Relaxed structures from a DFT study of SiH4 adsorbed on Mo(110) precovered with 1.7 acac per nm²

They can include metastable forms and reference structures, such as a clean host or a free molecule. Learned potentials proposed many of the starting structures, and made any amorphous part.

A slab (C15H21Mo100O6), relaxed in rev-vdW-DF2 with the first 50 atoms held:
142
Lattice="13.6343 0 0 -4.5448 12.8545 0 0 0 25" pbc="T T F"
Mo 0 0 6
Mo 2.727 0 6
Mo 5.454 0 6
Mo 8.181 0 6
Mo 10.907 0 6
Mo -0.909 2.571 6
Mo 1.818 2.571 6
Mo 4.545 2.571 6
Mo 7.272 2.571 6
Mo 9.998 2.571 6
Mo -1.818 5.142 6
Mo 0.909 5.142 6
Mo 3.636 5.142 6
Mo 6.363 5.142 6
Mo 9.089 5.142 6
Mo -2.727 7.713 6
Mo 0 7.713 6
Mo 2.727 7.713 6
Mo 5.454 7.713 6
Mo 8.181 7.713 6
Mo -3.636 10.284 6
Mo -0.909 10.284 6
Mo 1.818 10.284 6
Mo 4.545 10.284 6
Mo 7.272 10.284 6
Mo 0.909 1.286 8.226
Mo 3.636 1.286 8.226
Mo 6.363 1.286 8.226
Mo 9.089 1.286 8.226
Mo 11.816 1.286 8.226
Mo 0 3.856 8.226
Mo 2.727 3.856 8.226
Mo 5.454 3.856 8.226
Mo 8.181 3.856 8.226
Mo 10.907 3.856 8.226
Mo -0.909 6.427 8.226
Mo 1.818 6.427 8.226
Mo 4.545 6.427 8.226
Mo 7.272 6.427 8.226
Mo 9.999 6.427 8.226
Mo -1.818 8.998 8.226
Mo 0.909 8.998 8.226
Mo 3.636 8.998 8.226
Mo 6.363 8.998 8.226
Mo 9.089 8.998 8.226
Mo -2.727 11.569 8.226
Mo 0 11.569 8.226
Mo 2.727 11.569 8.226
Mo 5.454 11.569 8.226
Mo 8.181 11.569 8.226
Mo -0.882 2.594 10.418
Mo 1.842 2.57 10.448
Mo 4.568 2.591 10.412
Mo 7.297 2.584 10.438
Mo 3.633 5.148 10.432
Mo 11.804 5.138 10.423
Mo 6.37 5.154 10.437
Mo -0.909 10.291 10.418
Mo 4.542 10.264 10.441
Mo 9.997 10.261 10.434
Mo 0 0.007 10.455
Mo 2.725 0.009 10.479
Mo 5.447 0.015 10.475
Mo 10.88 0.003 10.485
Mo 9.993 2.553 10.5
Mo 9.096 5.126 10.477
Mo 0.903 5.163 10.453
Mo -0.022 7.71 10.485
Mo 2.703 7.726 10.481
Mo 5.446 7.711 10.453
Mo 8.181 7.703 10.466
Mo 10.909 7.685 10.494
Mo 1.8 10.291 10.467
Mo 7.259 10.29 10.458
Mo 3.623 12.827 10.46
Mo 0.005 3.844 12.535
Mo 5.437 3.881 12.531
Mo 6.319 1.259 12.613
Mo 11.925 1.286 12.647
Mo 2.71 3.91 12.588
Mo 8.093 3.856 12.614
Mo 1.89 6.38 12.616
Mo 4.551 6.444 12.587
Mo 7.291 6.43 12.6
Mo 3.643 9.004 12.598
Mo 6.335 8.996 12.594
Mo 9.023 9.009 12.6
Mo -1.886 9.115 12.646
Mo -2.739 11.54 12.628
Mo -0.029 11.532 12.645
Mo 2.755 11.493 12.576
Mo 8.165 11.515 12.555
Mo 0.871 1.25 12.71
Mo 8.981 1.252 12.696
Mo 3.633 1.367 12.692
Mo 10.938 3.805 12.673
Mo -0.935 6.323 12.713
Mo 9.997 6.476 12.663
Mo 0.833 8.97 12.734
Mo 5.47 11.601 12.683
O 1.438 12.475 14.038
O 0.521 7.018 14.1
O 8.864 2.761 14.228
O 1.4 0.027 14.341
O 9.894 0.207 14.298
O -2.249 6.837 14.31
C 3.768 0.096 14.492
C 5.122 0.681 14.534
C 2.514 0.841 14.648
C 11.117 0.807 14.673
C 10.115 3.26 14.681
C -2.174 8.188 14.7
C 11.169 2.256 14.781
C 0.465 8.26 14.783
H -0.823 11.857 14.761
C -0.882 8.791 14.893
H 9.347 8.358 15.181
H 12.041 2.603 15.344
H 7.448 11.793 15.318
H -0.925 9.72 15.469
H 6.762 1.664 15.551
H 9.237 5.024 15.55
H 2.436 8.059 15.617
C 10.335 8.6 15.621
C 5.717 1.373 15.739
H 1.297 2.284 15.681
C 7.345 12.835 15.673
H 12.898 0.385 15.834
C 2.244 1.744 15.829
C 9.971 4.247 15.814
H -3.27 9.679 15.828
H 3.036 2.494 15.948
C 1.434 8.391 15.925
H 5.156 2.288 15.969
H 10.93 4.743 16.017
H 1.504 9.443 16.238
H 5.69 0.705 16.62
H 10.406 8.047 16.576
H 6.806 12.807 16.639
H 9.63 3.736 16.733
H 2.172 1.151 16.761
H 1.109 7.787 16.793
